Within PBEsol, Fe2Co3Au3 in No. 47 (remark: doubtful: it includes the strain energy of another functional's geometry) is found to have a formation energy of 0.17 eV per atom.

Hf2N in No. 136 (+3.6% biaxial strain in the (001) plane) was studied in SevenNet-l3i5 (machine-learned potential) (remark: without LO-TO splitting), where its highest zone-center phonon equals 422 cm⁻¹.